Sr₂PdO₃ (Immm, orthorhombic); DFT-HSE06; calculated direct band gap: 2.29 eV
BaSrZrSnO6 (F-43m); DFT-HSE06; calculated direct band gap: 6.02 eV